DFT results

## Cu2MgSiS4 in I-42m, #121
N12 results
static permittivity: 8.2

## sodium chromate in R-3, #148, (0001)-plane biaxial strain: +1%, cell clamped out of plane
DFT-r2SCAN results
static permittivity: 6.5